Simulation summary

compound	symmetry	system	lab value	method	result
BaSrTi2O6	P4/mmm	-	-	PBEsol	lattice constant a 3.930 Å; lattice constant c 7.856 Å; density 5.701 g/cm³; mean distance to the nearest neighbour 2.115 Å
Pb2SSe	C2/m	+1% biaxial strain in the (001) plane	-	r2SCAN	lattice constant a 14.40 Å; lattice constant b 4.340 Å; lattice constant c 7.374 Å; density 7.681 g/cm³; mean distance to the nearest neighbour 3.027 Å; shortest distance from S to its first shell of neighbours 3.013 Å
Sn2MgO3	P4/nmm	-	-	rev-vdW-DF2	lattice constant a 3.916 Å; lattice constant c 13.79 Å; density 4.864 g/cm³; mean distance to the nearest neighbour 2.165 Å; shortest distance from Mg to its first shell of neighbours 1.965 Å; longest distance from Mg to its first shell of neighbours 1.965 Å
BaCaW2O8	I-4	at a pressure of 10 GPa	-	r2SCAN	lattice constant a 5.313 Å; lattice constant c 11.38 Å; density 6.955 g/cm³; mean distance to the nearest neighbour 1.897 Å; shortest distance from Ba to its first shell of neighbours 2.566 Å; longest distance from Ba to its first shell of neighbours 2.589 Å
trigonal GeSb4Te7	-	-	a = 4.25, c = 23.852 Å (trigonal), density 6.503 g/cm³ (trigonal, calculated from lattice parameters)	rev-vdW-DF2	lattice constant a 4.310 Å; lattice constant c 23.61 Å; density 6.352 g/cm³; mean distance to the nearest neighbour 3.033 Å; shortest distance from Sb to its first shell of neighbours 3.024 Å; longest distance from Sb to its first shell of neighbours 3.194 Å
GaAl4Sb5	Cm	(100) biaxial strain, ε = -1.2%	-	PBE	lattice constant a 14.61 Å; lattice constant b 4.358 Å; lattice constant c 10.66 Å; density 4.393 g/cm³; mean distance to the nearest neighbour 2.676 Å; shortest distance from Sb to its first shell of neighbours 2.671 Å
theta-CuGa2	-	(001) biaxial strain, ε = +3%	unstrained CuGa2 (tetragonal, P4/mmm): a = 2.83, c = 5.84 Å (cell with 3 atoms)	LDA	lattice constant a 2.873 Å; lattice constant c 5.551 Å; density 7.355 g/cm³; mean distance to the nearest neighbour 2.497 Å; shortest distance from Ga to its first shell of neighbours 2.471 Å; longest distance from Ga to its first shell of neighbours 2.873 Å
rock-salt PbS	-	-	a = 5.936 Å (cubic, 299 K), density 7.6 g/cm³ (cubic, 298 K)	PBE	lattice constant a 6.009 Å; density 7.326 g/cm³; mean distance to the nearest neighbour 3.004 Å; shortest distance from S to its first shell of neighbours 3.004 Å; longest distance from S to its first shell of neighbours 3.004 Å